When an O atom (bonded to 2 Ga and 1 Zn; 2.98 Å from the defect) at an O vacancy (charge +2; the missing O was bonded to 1 In and 3 Zn; nearest metals Zn at 2.1 Å, In at 2.2 Å, Zn at 2.7 Å, Zn at 2.8 Å and Ga at 3.3 Å) in low-density amorphous InGaZnO₄ (5.53 g/cm³) is calculated with HSE06 on r2SCAN geometries (remark: such values missed their lab check; a learned potential made the glass; the sign means little, as η is near 1), the ¹⁷O quadrupolar coupling constant C_Q is 3.92 MHz.

When the reaction O-Hf(NEtMe)3* + H2Se → O-Hf(NEtMe)2(SeH)* + HNEtMe (co-reactant's ligand exchange; following O-H* + Hf(NEtMe)4 → O-Hf(NEtMe)3* + HNEtMe; the grafted Hf is bonded to one O and one OH of the surface) on α-cristobalite SiO₂(101) terminated by 4.9 non-geminal single silanol groups per nm² (surface supercell of 1.63 nm²) is calculated with transition-state theory on HSE06-D3(BJ)//r2SCAN+rVV10 (remark: r2SCAN+rVV10 missed its lab check on barriers; a lower path may exist), the log₁₀ of the first-order rate constant for reaction from the adsorbed state, in s⁻¹, at 300 °C is 6.7 and the log₁₀ of the first-order rate constant for reaction from the adsorbed state, in s⁻¹, at 400 °C is 7.6.

We ran optB88-vdW//rev-vdW-DF2 on the reaction cyclo[C(CH(CH3)2)CH(O)CHC(CH2)CHCH]* → cyclo[C(C(CH3)2)CH(O)CHC(CH2)CHCH]* + H* on Ru(0001) (remark: the same calculation in rev-vdW-DF2 missed its lab check) and found that its intrinsic activation energy of the surface step, from the adsorbed reactant is 0.82 eV.

We ran harmonic transition-state theory on RPBE//rev-vdW-DF2 on the decomposition of adsorbed SiI₃CH₃ to adsorbed SiI₂CH₃ and adsorbed I on the silicon-terminated (101̄1) face of hexagonal MoSi₂ (remark: the surface itself rearranges; the reactant is unbound in this method, so this means little) and found that its lg(k_fwd/s⁻¹) at 200 °C is 5.9, its lg(k_fwd/s⁻¹) at 300 °C is 7.1 and its lg(k_fwd/s⁻¹) at 400 °C is 7.9.

When the In–vacancy pair (In_Si–V_Si) in silicon (charge 0, spin 1/2, about C2h symmetry, nucleus: In with 6 Si at 2.85 to 2.87 Å, part of the defect, 2.85 Å from the atom with the most spin) is calculated with r2SCAN on HSE06 geometries (remark: sensitive to the k-mesh; the isotropic part lacks core polarization; in a test radical the isotropic part was over 25% off the all-electron value), the A_iso(¹¹⁵In) is -312 MHz and the ¹¹⁵In anisotropic HF coupling A_aniso (A∥ = A_iso + 2A_aniso) is -3.78 MHz.

We ran r2SCAN+rVV10 on ZrO₂ with the monoclinic P21/c structure, Y acceptors on 6.25% of the cation sublattice, O-site vacancies (1.56%) providing charge compensation (zero external stress, random alloy modelled by one Zr₃₀Y₂O₆₃ SQS) (remark: not checked against measurements) and found that its B_H is 182 GPa and its isotropic aggregate shear modulus, (G_V + G_R)/2 is 87 GPa.